When the reaction Rh(cod)(Cp)* → Rh(cyclo[CCHCHCHCH])(cod)* + H* on Rh(111) (cod: 1,5-cyclooctadiene) is calculated with harmonic transition-state theory on optB88-vdW//rev-vdW-DF2 (remark: the same calculation in rev-vdW-DF2 missed its lab check on barriers), the base-10 logarithm of the forward reaction rate constant in s⁻¹ at 200 °C is 9.2, the base-10 logarithm of the forward reaction rate constant in s⁻¹ at 300 °C is 9.8, the base-10 logarithm of the forward reaction rate constant in s⁻¹ at 400 °C is 10.3, the log10 of the reverse rate coefficient in s⁻¹ per surface site at 300 °C, for unit coverages of the reacting species is -7.4 and the base-10 logarithm of the reactive sticking coefficient at 300 °C is 0.0. We ran harmonic transition-state theory on RPBE//rev-vdW-DF2 on the reaction Al(C2H5)2(Cp)* → Al(C2H5)2* + (Cp)* on Al/Rh-terminated RhAl(110) and found that its base-10 logarithm of the forward reaction rate constant in s⁻¹ at 200 °C is 8.9, its base-10 logarithm of the forward reaction rate constant in s⁻¹ at 300 °C is 9.9, its base-10 logarithm of the forward reaction rate constant in s⁻¹ at 400 °C is 10.6, its log10 of the reverse rate coefficient in s⁻¹ per surface site at 300 °C, for unit coverages of the reacting species is 6.4 and its base-10 logarithm of the reactive sticking coefficient at 300 °C is -7.0. We ran harmonic transition-state theory on optB88-vdW//rev-vdW-DF2 on the reaction Mo((CH3)3CN)2* + O* → Mo(CH3C(CH2)(CH3)N)((CH3)3CN)* + OH* on Mo(321) (remark: the same calculation in rev-vdW-DF2 missed its lab check on barriers) and found that its log10 of the forward rate constant in s⁻¹ at 200 °C, per site at unit coverages is 1.0, its log10 of the forward rate constant in s⁻¹ at 300 °C, per site at unit coverages is 3.1, its log10 of the forward rate constant in s⁻¹ at 400 °C, per site at unit coverages is 4.5 and its log10 of the reverse rate coefficient in s⁻¹ per surface site at 300 °C, for unit coverages of the reacting species is 1.1. When the reaction Ir(CH2CHCHCH2)(Cp)* + O* → Ir(cyclo[CCHCHCHCH])(CH2CHCHCH2)* + OH* on Ir(111) is calculated with harmonic transition-state theory on optB88-vdW//rev-vdW-DF2 (remark: the same calculation in rev-vdW-DF2 missed its lab check on barriers; a lower path, on which other bonds change too, may exist), the log10 of the forward rate constant in s⁻¹ at 200 °C, per site at unit coverages is 6.1, the log10 of the forward rate constant in s⁻¹ at 300 °C, per site at unit coverages is 7.4, the log10 of the forward rate constant in s⁻¹ at 400 °C, per site at unit coverages is 8.4 and the log10 of the reverse rate coefficient in s⁻¹ per surface site at 300 °C, for unit coverages of the reacting species is -15.0.